Computed values

* Co₃Al₂ (R3̄m), +1.6% strain along [0001], no Poisson relaxation: GGA-PBEsol magnetization M 0.52 μB/atom